DFT results

## monoclinic Ga₃InNAs₃ in Cm
DFT-HSE06 results
calculated E_gap: 0.0 eV

## orthorhombic AgCu₃Nb₆ in Amm2, -2.25% biaxial strain parallel to (010)
DFT-HSE06 results
V/N: 16 A^3/atom

## trigonal Ta₅ZrC₆ in P3̄m1
PET-OMat-S (machine-learned potential) results
V/N: 11 A^3/atom

## rhombohedral ZnGaScO₄ in R3m, -0.75% biaxial strain parallel to (0001)
DFT-r2SCAN results
E(ε) − E(0): 1.272 meV/atom
mean in-plane normal stress in the tension-positive convention: -2.446 GPa

## tetragonal ZnAuMo in P4mm
DFT-r2SCAN results
E_f: 0.1 eV per atom

## tetragonal ordered CsBaAs₀.₅Sb₀.₅ in P4mm, at 2 gigapascals
DFT (LDA) results
V/N: 40 A^3/atom

## triclinic ordered CuGa₀.₅Al₀.₅S₁.₅Se₀.₅ in P1, in the unit cell of Cu₂InAlS₃Se
DFT-PBEsol results
remark: without LO-TO splitting
maximum zone-center phonon frequency (no LO-TO splitting): 389 1/cm

## orthorhombic Pb₂GeSSe₂ in Imm2
DFT (LDA) results
remark: doubtful: the gap is so narrow that the bands may be inverted
electron effective mass m*: 0.12 m_0

## hexagonal diamond Si in P6₃/mmc, strained +3% in shear between [11̄00] and [0001]
DFT-PBEsol results
lowest Γ-point phonon frequency excluding acoustic modes (imaginary reported as negative): 93.15 1/cm

## triclinic TiCa₄N₄ in P1̄
PET-OMat-S (machine-learned potential) results
E_f: -1.2 eV per atom

## tetragonal In₃AuAs₂Te₂ in P4̄m2, at 4 gigapascals
DFT-HSE06 results
V/N: 29 A^3/atom

## Ti2Ru2C3 in C2/m
DFT-PBEsol results
remark: without LO-TO splitting
maximum zone-center phonon frequency (no LO-TO splitting): 727 1/cm

## orthorhombic ordered Ba₀.₅Sr₀.₅PdSiGe₂ in Amm2
DFT-HSE06 results
remark: doubtful: it includes the strain energy of another functional's geometry
mixing energy relative to BaPdSiGe₂ and SrPdSiGe₂ in the I4mm structure: 1.797 meV/atom

## hexagonal Ti₂ZrHf₃N₆ in P6̄m2
rVV10 results
E_f: -1.7 eV per atom

## SnGe in P-6m2
DFT-r2SCAN results
DOS within ~0.4 eV of EF: 0.055 states/eV per atom

## tetragonal Mo₈Ta in I4/mmm, at 1.5 gigapascals
MACE-MPA-0 (machine-learned potential) results
remark: without LO-TO splitting
maximum zone-center phonon frequency (no LO-TO splitting): 261 1/cm

## rhombohedral NbTlO₃ in R3m
MACE-MPA-0 (machine-learned potential) results
second-order elastic constant C11: 159.1 GPa
second-order elastic constant C12: 78.75 GPa
second-order elastic constant C13: 49.23 GPa
second-order elastic constant C33: 156.0 GPa
second-order elastic constant C44: 5.00 GPa

## monoclinic CaAs₃ in C2/m
DFT-r2SCAN results
avg. NN distance at the Ca site (10 neighbors): 3.255 Å

## tetragonal Zn₄W₂Ti₅Sc in I4/mmm
r2SCAN+D3(BJ)-ATM results
E_f: -0.2 eV per atom

## monoclinic ordered Sn₀.₃₇₅Si₀.₁₂₅Ge₀.₅ in Cm
DFT-r2SCAN results
V/N: 27 A^3/atom

## tetragonal LiAu₄ in I4/mmm, in the unit cell of Au₄Cu
DFT-PBEsol results
ρλ along the c-axis: 10.98 10⁻¹⁶ Ω m²

## monoclinic ordered HfTa₀.₅Nb₀.₅S₂Se₂ in C2/m
DFT (LDA) results
calculated E_gap: 0.0 eV

## orthorhombic SnAs₃ in Pmm2
PBEsol+D3(BJ) results
V/N: 21 A^3/atom

## LiBrF4 in I-4
DFT (LDA) results
electron effective mass m*: 2.30 m_0